Within the study of adsorption in HSE06+D4 (starting from r2SCAN's structures), a (001)-oriented surface of tetragonal copper iron sulfide (CuFeS2) [P-4m2, tetragonal] (slab: large) is found to have a CO adsorption energy (HSE06+D4) of -0.04 eV.
Within the study of adsorption in HSE06+D4 (starting from r2SCAN's structures), a (100)-oriented surface of orthorhombic lead technetium oxide (PbTcO3) [Imma, orthorhombic] is found to have a CO adsorption energy (HSE06+D4) of -0.75 eV, a H2O adsorption energy (HSE06+D4) of -0.62 eV and an E_ads(CO) − E_ads(H2O) (HSE06+D4) of -0.13 eV.
A (010)-oriented surface of monoclinic scandium telluride (Sc2Te3) [C2/m, monoclinic] was studied in the study of adsorption in HSE06+D4 (starting from r2SCAN's structures), where its CO adsorption energy (HSE06+D4) equals -0.73 eV.
The (010) surface of Re2TcI9 [P21/m] (slab: large) was studied in the study of adsorption in HSE06+D4 (starting from r2SCAN+rVV10's structures), where its CO adsorption energy (HSE06+D4) equals -0.56 eV.
A (001)-oriented surface of monoclinic silver tantalum oxide (AgTaO3) [C2/m, monoclinic] (slab: large) was studied in the study of adsorption in HSE06+D4 (starting from r2SCAN's structures), where its CO adsorption energy (HSE06+D4) equals -0.94 eV.
Within the study of adsorption in HSE06+D4 (starting from r2SCAN+rVV10's structures), a (100)-oriented surface of orthorhombic actinium scandium sulfide (AcScS3) [Pnma, orthorhombic] (slab: large) is found to have a CO adsorption energy (HSE06+D4) of -0.67 eV.
Within the study of adsorption in HSE06+D4 (starting from r2SCAN's structures), a (001)-oriented surface of orthorhombic BaGe2O5 [Cmce, orthorhombic] is found to have a CO adsorption energy (HSE06+D4) of -0.27 eV.
Within the study of adsorption in HSE06+D4 (starting from r2SCAN+rVV10's structures), the (110) surface of LiInHfS4 [P4122] (slab: large) is found to have a CO adsorption energy (HSE06+D4) of -0.69 eV.